First-principles data

We ran LAK on r2SCAN geometries on an O atom (bonded to 2 In and 1 Ga; 3.09 Å from the defect) at an O vacancy (charge 0; the missing O was bonded to 2 In and 1 Ga; nearest metals In at 2.4 Å, In at 2.5 Å, Ga at 3.1 Å, Ga at 3.4 Å and In at 3.5 Å) in low-density a-InGaZnO4 (ρ = 5.24 g/cm³) (remark: such values missed their lab check; a learned potential made the glass) and found that its C_Q (e²qQ/h) of ¹⁷O is 4.55 MHz.